- N vacancy with added H near the Al₂O₃/GaN(0001) interface, 0.9 Å deep in GaN, interface 2, N-face (0001̄) GaN/Al₂O₃: HISS (remark: one site in one model; the passivant doesn't stay bonded at the defect; an unsure charge correction; not checked against measurements) binding energy with respect to atomic H (positive = exothermic binding), q = +2 → +2 3.45 eV
- zinc-blende GeSi [F-43m], Co on Si's site, ordered model, neutral, 1 unpaired electron, 1e20 defects/cm³, 300 K, relaxation-time approximation: PBEsol (partly with r2SCAN force constants) + T-matrix and Boltzmann transport (remark: the same calculation in r2SCAN missed its lab check; leaves out scattering by the defect's spin or reorientation; rough, as its electronic state depends on the k-points; the real, disordered material conducts heat much less well) vibrational frequency below which modes carry 50% of the phonon heat flux 1.6 THz, phonon mean-free-path threshold below which 50% of heat conduction occurs 130 nm
- MgZnO2 [Pmc21], Mo on Mg's site, an ordered alloy: DD-RSH-CAM nearest-neighbour Mo–O distance, charge state 0 2.07 Å, Mo off-site displacement, q = 0 0.25 Å
- β-N₄Si₃, bismuth-on-silicon substitution, 1E20 defects/cm3 of charge -1, Bi shifted off its lattice site (interstitial-like, adjacent vacancy), no phonon scattering by carriers, single-mode RTA, 300 K: HSE06 (partly with r2SCAN force constants) + T-matrix and Boltzmann transport (remark: the same calculation in r2SCAN missed its lab check on dopants that give free carriers; the defect's scattering is probably a little low; this method makes the pure crystal's conductivity far too high) vibrational frequency below which modes carry 50% of the phonon heat flux 5.2 THz, phonon mean-free-path threshold below which 50% of heat conduction occurs 43 nm
- 3C-GaP, oxygen-on-phosphorus substitution paired with a magnesium-on-gallium substitution, charge 0, C3v symmetry, atom: the defect's O, with 1 Mg and 3 Ga as neighbours: DFT-r2SCAN (remark: the cell may be too small) largest eigenvalue of the on-site force-constant matrix (all other atoms held fixed) 8.02 eV/Å², on-site IFC (intermediate axis, other atoms fixed) 4.85 eV/Å², self-force constant along the softest principal axis with the rest of the lattice frozen 4.83 eV/Å²
- the reaction SiH4* → SiH3* + H* on Co/Si-terminated CoSi(100) precovered with 1.9 (Cp) per nm², 1.56 nm² cell: RPBE//rev-vdW-DF2 intrinsic activation energy of the surface step, from the adsorbed reactant 0.21 eV, E_a,rev (from separately adsorbed products) 0.40 eV, apparent activation energy relative to the gas-phase reactant -0.38 eV
- HfF₄(1̄11), reaction HfH2* + 2 F* → Hf vacancy + HfH2F2(g) at a top Hf atom (originally bonded to 6 F), 1.78 nm² surface cell: rev-vdW-DF2//r2SCAN+rVV10 (remark: not checked against measurements) desorption energy (E_des) of the etch product 2.70 eV
- H interstitial near the Al₂O₃/Al₀.₂₅Ga₀.₇₅N(0001) interface, in a-Al₂O₃, 4.6 Å from interface 2 with the N face (0001̄) of Al₀.₂₅Ga₀.₇₅N, relaxed with 1 O bond(s) at charge +1 and 2 Al bond(s) at charge -1: DFT-HSE06 (remark: one site in one model; one charge is only metastable; its depth differs with its charge; this method missed its lab check; includes rebonding) mass-weighted atomic displacement on charge capture or emission, ΔQ (+1/0) 3.9 amu^½ Å
- otherwise clean InN(10-10), reaction NH3(g) + CH3* → NH2* + CH4(g) (exchange with a surface group; the molecule's H atom bonds to the surface group's C atom, and the rest of the molecule stays on the surface) at a surface In atom, a neighbouring N bears H, 1.61 nm² cell: r2SCAN+rVV10 ZPE(TS) − ZPE(adsorbed state) -0.14 eV, ZPE contribution to the saddle-point energy relative to the separated reactants -0.04 eV, zero-point vibrational energy (ZPVE) correction to the adsorption energy of the reactant before it reacts 0.10 eV, ZPE(separated products) − ZPE(separated reactants) 0.03 eV
- NF₃ on fluorinated cubic bixbyite In₂O₃(111) with F_br at 3.4 nm⁻², coverage 0.56 per nm², reacted: split into NO (with O from the surface, unbound) and 3 × F (on In), 3 F-N bonds opened: r2SCAN+rVV10 (remark: not checked against measurements; other products may be lower) reactive chemisorption energy, gas-phase reference (negative = exothermic) -4.78 eV
- OH-terminated α-cristobalite SiO₂(101) with 4.9 OH nm⁻² as single silanols, reaction Mg-O-H* + LaCp3 → Mg-O-La(C5H5)2* + CpH (next cycle's ligand exchange; following O-H* + MgCp2 → O-Mg(C5H5)* + CpH and then O-Mg(C5H5)* + H2O → O-Mg(OH)* + CpH; the grafted Mg is bonded to two O and one OH of the surface), 1.63 nm² supercell: HSE06-D3(BJ)//r2SCAN+rVV10 (remark: the reference surface relaxed to a lower form; the starting fragment isn't quite the equation's) computed thin-slab band gap including surface states before the reaction 6.61 eV, vacuum-referenced highest occupied level of the unreacted slab -7.89 eV, lowest unoccupied eigenvalue of the slab prior to the step (E_vac = 0) -1.28 eV, computed E_gap (thin slab, incl. surface states, TS) 4.54 eV, computed thin-slab E_g including surface states after reaction and desorption of any gaseous byproduct 4.61 eV, E_HOMO (slab, vs. vacuum, after reaction, any gas product removed) -5.94 eV
- non-crystalline In-Ga oxide of metal composition In:Ga = 1:5, Ga atom (bonded to 4 O; 2.84 Å from the defect) at an O vacancy (charge +2; the missing O was bonded to 3 Ga; nearest metals Ga at 2.1 Å, Ga at 2.5 Å, Ga at 2.8 Å, Ga at 3.1 Å and Ga at 3.2 Å): DFT-r2SCAN (remark: such values missed their lab check; a learned potential made the glass; the sign means little, as η is near 1) nuclear quadrupole coupling constant C_Q of ⁷¹Ga 13.8 MHz, EFG tensor asymmetry 0.99
- W-doped Ir(111)/bilayer graphene coincidence interface, one solute per 0.83 nm² of interface, 13:16 surface-cell match, rotation angle 13.9°, graphene under -0.5% and -0.5% in-plane strain: rev-vdW-DF2 (remark: the same calculation in r2SCAN missed its lab check; an idealized interface, with no sites tried inside the graphene) strengthening/embrittling energy per solute atom in the Rice-Wang model (solute on the cleaved graphene face, embrittling when negative) 9.59 eV
- clean GaN(000-1)-2×2 with Ga adatoms, reaction SiH2Cl2(g) → SiH2Cl* + Cl* (dissociative adsorption; SiH2Cl goes to the N rest atom and Cl to the Ga adatom) at an adatom and the nearest rest atom (bare Ga and bare N), 1.05 nm² cell: r2SCAN+rVV10 (remark: this method missed its lab check on barriers; no saddle was found; the barrier from the intact adsorbed state is unknown) activation barrier from the start of the path 0.00 eV
- the gas-phase protolysis Al(CH3O)2(CH3) + CH3OH → Al(CH3O)3 + CH4: PBE0-D3(BJ)//ωB97X-D3(BJ) (remark: the same calculation in ωB97M-V missed its lab check on activation energies) enthalpy of the singlet transition state relative to the separated reactants at 298 K -17.8 kJ mol⁻¹
- (001)-oriented SrTiO₃/SrHfO₃ perovskite superlattice, Pc phase at zero stress, repeating sequence of 1 and 3 cation layers: DD-PBE0 on r2SCAN+rVV10 geometries (remark: not checked against measurements) computed band gap E_g 4.87 eV
- MoSi₂ [No. 139], zirconium-on-molybdenum substitution: PBEsol on r2SCAN geometries (remark: not checked against measurements; may not be converged with the cell's size) solution energy of Zr relative to bulk Zr and bulk Mo 1.05 eV
- amorphous Ga-Zn oxide (Ga:Zn = 5:1), O atom (bonded to 3 Ga at 1.88 to 1.89 Å) (the higher in coupling of 2 such), defect-free, quenched sample 6: HSE06 on r2SCAN geometries (remark: such values missed their lab check; a learned potential made the glass) nuclear quadrupole coupling constant C_Q of ¹⁷O 6.01 MHz
- CH₃CCH₂* on Al-terminated Ni₂Al₃(101̄1): rev-vdW-DF2 net atoms-in-molecules (AIM) charge of the adsorbate -2.18 e, work function change upon adsorption at one adsorbate per 1.21 nm² -0.08 eV, highest-frequency harmonic mode of the adsorbate 2942 cm⁻¹
- Cu [No. 225], periodically ordered alloy containing 1 Ni_Cu per 16 Cu lattice sites, Cu₁₅Ni, neutral, Im-3m symmetry: DFT-PBEsol mean lattice parameter ⟨a⟩ (host-cell basis) 3.554 Å
- m-O₂Zr, oxygen self-interstitial paired with a hafnium-on-zirconium substitution, charge +1, spin 1/2, about C1 symmetry, nucleus: Zr with 7 O at 2.07 to 2.27 Å, 3.23 Å from the atom with the most spin: PBEsol on HSE06 geometries (remark: this charge is never the stable one) quadrupole interaction constant eQV_zz/h for zirconium-91 -14.6 MHz, net spin within the atom's Voronoi cell 0.001 electrons
- gas-phase oxidative addition Mo(EtCp)2 + HCl → MoH(EtCp)2Cl: ωB97X-D3(BJ) d(Cl–H) of the broken bond in the product 2.68 Å, residual Cl···H Mayer bond order in the product after cleavage of that bond 0.00, newly formed Mo–Cl bond distance in the product 2.46 Å, BO_Mayer(Mo–Cl) of the new bond in the product 0.81, newly formed Mo–H bond distance in the product 1.65 Å, BO_Mayer(Mo–H) of the new bond in the product 0.83
- BaTiO₃ with the perovskite structure, (001)-oriented film under 0% biaxial strain, space group R3m, pseudocubic setting with a ≤ b: r2SCAN+rVV10 (remark: this method missed its lab check; the cell is polar, so this may be a frozen ferroelectric's response; r2SCAN+rVV10 missed a lab check of how strain shifts anatase's soft mode) soft-mode dielectric strength normalised to the sum over all polar phonons (E ∥ a) 0.23, soft-mode share of the b-axis lattice permittivity 0.23
- hafnon (HfO₄Si), vanadium-on-hafnium substitution, charge 0, spin 1/2, about D2d symmetry, nucleus: Si with 4 O at 1.63 Å, 3.55 Å from the atom with the most spin, mean of 4 alike: PBEsol on HSE06 geometries net spin within the atom's Voronoi cell 0.002 electrons
- clean TiN(100), one impact of a neutral 35 eV Ar atom, incident normally, aim point 0.1 Å from the uppermost atom, N, path passing top-level N at 0.10 Å and Ti 2.2 Å below the top at 0.10 Å, slab at 0 K: r2SCAN molecular dynamics (remark: one trajectory, not a mean) largest depth attained by Ar along the inward normal from the uppermost host atom (negative above it) -0.33 Å, nearest approach of the impinging particle to any nitrogen atom 1.49 Å, nearest approach of the impinging particle to any titanium atom 2.14 Å, maximum recoil energy of any Ti target atom 10.01 eV, maximum recoil energy of any N target atom 6.83 eV
- non-crystalline Ga-Zn oxide of metal composition Ga:Zn = 1:2, O atom (bonded to 1 Ga and 3 Zn; 3.98 Å from the defect) at an O vacancy (charge +2; the missing O was bonded to 4 Zn; nearest metals Zn at 2.2 Å, Zn at 2.6 Å, Zn at 2.8 Å, Ga at 3.1 Å and Zn at 3.3 Å): LAK on r2SCAN geometries (remark: such values missed their lab check; a learned potential made the glass; includes a lasting rearrangement of the glass) nuclear quadrupole coupling constant C_Q of ¹⁷O -2.06 MHz
- one Sn atom on suspended single-layer 1H-WSe₂ with two adjacent Se2 double vacancies, each an empty column, adatom at its adsorption site, supercell with 77 sheet atoms: HSE06+rVV10 on r2SCAN+rVV10 geometries highest occupied molecular orbital (HOMO) energy with respect to the vacuum on the atom's side of the sheet -5.56 eV, bottom empty electronic level, measured from the vacuum level on the side where the atom sits -4.47 eV
- clean a-Al₂O₃ surface, etch step *OH + *OH → *O + H2O(g) (H2O forming from OH and a neighbouring OH; once the site has reacted with 2 HCl), reactive O starting with H, Al, Al, Al neighbours at 0.97, 1.85, 1.88, 2.40 Å, losing its 0.97 Å bond, 1.11 nm² simulation cell: HSE06-D3(BJ)//r2SCAN+rVV10 (remark: one patch of a glass that a learned potential made; the initial surface may have a lower form) computed band gap of the thin slab before the reaction step, including surface states 5.56 eV, vacuum-aligned HOMO level of the starting slab -8.43 eV, vacuum-referenced lowest unoccupied eigenvalue of the slab prior to the step -2.87 eV
- orthorhombic perovskite O₃PbZr [No. 55], silver-on-zirconium substitution: DD-RSH-CAM (remark: this charge state isn't settled) nearest-neighbour Ag–O distance, charge state +1 1.96 Å, Ag off-site displacement, q = +1 0.15 Å, nearest-neighbour Ag–O distance, charge state 0 2.00 Å, Ag off-site displacement, q = 0 0.08 Å, nearest-neighbour Ag–O distance, charge state -1 1.99 Å, Ag off-site displacement, q = -1 0.09 Å
- a-TiSi₂O₆, one HCl molecule: transition-state theory on r2SCAN on r2SCAN+rVV10 geometries (remark: not checked against measurements; a learned potential made the glass; may hold only below about 10^5 Pa; for the intact gas, which may also react with the glass; uncertain by an order of magnitude or more; a real film may be far more permeable; in some cells counted from a lower form of the glass) common logarithm of the infinite-dilution permeability in mol m⁻¹ s⁻¹ Pa⁻¹ at T = 25 °C (median of 5 supercells) -45.2
- normal Si–N bond at the polar-face nitrided SiO₂/4H-SiC interfaces, 0.3 Å into the amorphous SiO2 from interface 1, the Si face, (0001), of 4H-SiC against nitrided SiO2, total charge 0, reaction: Si-N + NH3 → Si-NH2 + H-N: RPBE (remark: one path at one site in one model; not checked against measurements) reaction energy 1.93 eV
- otherwise clean AlSb(110), reaction CH3* + H* → CH4(g) (recombinative desorption) at two bonded surface atoms (Al-CH3 and Sb-H), 1.61 nm² cell: r2SCAN+rVV10 R(C-H) in the transition-state geometry, new bond 1.61 Å, transition-state interatomic distance of the Al–C bond broken in the reaction 2.09 Å, transition-state interatomic distance of the Sb–H bond broken in the reaction 2.00 Å, lower bound on the imaginary vibrational wavenumber of the transition state 998 cm⁻¹